compound, symmetry, case, functional, remark, work function [eV]
NbAu4, "I4/m, tetragonal", "(110) facet, 13.5 Å thick film", PBEsol, -, 5.20
Hf2NiZnN, "P4/nmm, tetragonal", "(100) facet, 8.5 Å thick film", HSE12, -, 3.74
TiNb3C3, "R3m, rhombohedral", "(11-20) facet, 6.2 Å thick film", r2SCAN, -, 3.51
BaPt4Si4, "I4/m, tetragonal", "(100) facet, 16.9 Å thick film", LDA, -, 4.48
Ag2Cu2In, "R-3m, rhombohedral", "(10-11) facet, 10.0 Å thick film", HSE12s, -, 3.95
CaTi2Ir2, "I4/mmm, tetragonal", "(100) facet, 8.4 Å thick film", TASK, -, 2.92
BaCuSn, "P4/nmm, tetragonal", "(100) facet, 7.0 Å thick film", LDA, -, 2.44
ZrRuIrAl, F-43m, "(110) surface, 6.6 Å film", HSE06, -, 4.25
TiV2Se6, "C2/m, monoclinic", "2D sheet, 2 monolayers", HISS, doubtful: this k-mesh is coarse for a metal, 6.21
Ti2Sn, "Cmcm, orthorhombic", "(001) facet, 4.4 Å thick film", r2SCAN+D3(BJ), -, 4.19
MgIrP, "Pnma, orthorhombic", "(100) facet, 6.4 Å thick film", LDA, -, 4.38
Ag2Cu5, "I4/mmm, tetragonal", "(001) facet, 11.9 Å thick film", HSE12s, "doubtful: the k-mesh, or the interpolation on it, may be too coarse", 4.14
YNbSi, "P4/nmm, tetragonal", "(100) facet, 9.9 Å thick film", r2SCAN+D3(BJ), -, 3.66
Ti2WB2, -, "(100) film, about 9 Å thick (on the ordered crystal's own axes)", r2SCAN, -, 3.89
Sc3RhGaAl2Sn2, "Amm2, orthorhombic", "(010) facet, 6.0 Å thick film", rev-vdW-DF2, -, 3.94
LaZr2Ga2, "I4/mmm, tetragonal", "(100) facet, 4.3 Å thick film", PBEsol, -, 3.41
BaPdZnAl, "R3m, rhombohedral", "(11-20) facet, 4.4 Å thick film", LDA, -, 3.32
IrSb2, P21/c, "(001) surface, 9.1 Å film", rMS-RPBEl, -, 4.48
TiNi2Cu, "P4/mmm, tetragonal", "(110) facet, 10.7 Å thick film", HSE12, -, 4.56
VHf3NbC5, -, "(010) surface slab, film thickness ~9 Å, plane indexed on the ordered lattice, Ti replacing the outermost Nb atoms", HISS, -, 4.04
Ca4ZnAl, "P4/mmm, tetragonal", "(110) facet, 13.0 Å thick film", HSE06, -, 3.06
WCrB, "Pnma, orthorhombic", "(100) facet, 8.8 Å thick film", r2SCAN, -, 4.88
CoAgAl2, I-4m2, "(100) surface, 5.5 Å film", PBEsol, -, 4.53
Pt5Al, Cmmm, "(010) surface, 17.5 Å film", PBEsol, -, 5.51